Computed values

Task: estimate the HSE03 result for the (110) surface of Zr4TiN5 [I4/m] (20.1 Å film).
Answer: work function 2.20 eV

Task: estimate the r²SCAN result for a (110)-oriented surface of WRu2Si [P4/mmm, tetragonal] (d_slab = 4.0 Å).
Answer: work function 4.74 eV

Task: estimate the HSE result for a (110) film of FeCoZn (about 10 Å thick, with Ni for the outermost Co) (remark: doubtful).
Answer: work function 4.64 eV

Q: What does DFT-LDA give for the (100) surface of TiIn3 [I4/mmm] (4.2 Å film)?
A: The work function is 4.20 eV.

Q: What does HSE give for a (110)-oriented surface of Zr2MnRh [P4/mmm, tetragonal] (d_slab = 6.8 Å) (remark: doubtful)?
A: The work function is 3.95 eV.

Task: estimate the rMS-RPBEl result for a (001)-oriented surface of B1 ThC (d_slab = 7.9 Å).
Answer: work function 2.63 eV

Task: estimate the HLE17 result for a (100)-oriented surface of SrHfIr2Al [I-4m2, tetragonal] (d_slab = 8.5 Å).
Answer: work function 3.88 eV

Task: estimate the GGA-PBEsol result for a (001)-oriented surface of LaPdGe2 [Cmcm, orthorhombic] (d_slab = 8.8 Å).
Answer: work function 3.88 eV

Task: estimate the GGA-PBEsol result for the (110) surface of RuPt5 [P4/mmm] (5.8 Å film).
Answer: work function 5.61 eV

Task: estimate the SG4 result for a (10-11)-oriented surface of AgSnBi [R-3m, rhombohedral] (d_slab = 11.5 Å).
Answer: work function 4.19 eV

Q: What does DFT-LDA give for the (110) surface of YScAgCu [F-43m] (7.2 Å film)?
A: The work function is 3.00 eV.

Task: estimate the BEEF-vdW result for a (101)-oriented surface of Ta5Rh4Pt [P4/mmm, tetragonal] (d_slab = 11.2 Å).
Answer: work function 4.39 eV

Task: estimate the r²SCAN result for a (010)-oriented surface of Y2PdAuAl4 [Amm2, orthorhombic] (d_slab = 10.9 Å).
Answer: work function 4.05 eV

Q: What does GGA-PBEsol give for a (10-10)-oriented surface of La3CoGa3Sn2 [P-62m, hexagonal] (d_slab = 6.4 Å)?
A: The work function is 3.44 eV.

Q: What does SOGGA give for a (010)-oriented surface of MoPt2Ge3 [Pmc2_1, orthorhombic] (d_slab = 9.3 Å)?
A: The work function is 4.23 eV.

Q: What does r²SCAN+rVV10 give for a (100)-oriented surface of Mn3Co4Ga [I4/mmm, tetragonal] (d_slab = 6.0 Å)?
A: The work function is 4.59 eV.

Task: estimate the GGA-PBEsol result for the (0001) surface of V3C2 [R-3c] (9.1 Å film).
Answer: work function 5.15 eV

Q: What does r²SCAN give for a (010) film of La3Bi7 (roughly 13 Å in thickness, outermost Bi sites occupied by Sn)?
A: The work function is 3.36 eV.

Task: estimate the DFT-LDA result for the (100) surface of MgPt2Al [I4/mmm] (8.2 Å film).
Answer: work function 4.72 eV

Q: What does GGA-PBEsol give for a (110)-oriented surface of Sc4AsSe4 [I4/m, tetragonal] (d_slab = 12.0 Å)?
A: The work function is 3.91 eV.

Task: estimate the DFT-LDA result for a (010)-oriented surface of Ba2Bi2O2Te3 [C2/m, monoclinic] (d_slab = 6.5 Å).
Answer: work function 4.21 eV

Task: estimate the GGA-PBEsol result for a (001) film of Sc3Ga2N5 (about 8 Å thick ({110} on the underlying cubic axes), with P for the outermost N) (remark: doubtful).
Answer: work function 4.52 eV

Q: What does HSE give for a (0001) film of Cu2Sn3 (roughly 8 Å in thickness, outermost Cu sites occupied by Ag)?
A: The work function is 3.89 eV.

Task: estimate the GGA-PBEsol result for a (110) film of Co5Pt4 (about 11 Å thick ({100} on the underlying cubic axes), with Cu for the outermost Co).
Answer: work function 5.25 eV